First-principles data

formula  space group  case  theory  ionisation energy [eV]  measured
GeSiCSn(11-20)  R3m  7.5-Å-thick slab  DFT (r2SCAN)  4.72  -
stishovite (SiO2)  -  (100) facet, 4.2-Å-thick slab  vdW-DF-cx  9.00  SiO2 (amorphous): ionisation energy = 9.4 eV
Ge  Ia-3  (110) surface, 4.9 Å film, hydrogen-capped  DFT (PBEsol)  4.83  -
ordered Cs3OI0.5Cl0.5(11-20)  P-6m2  16.2-Å-thick slab  SCAN  2.30  -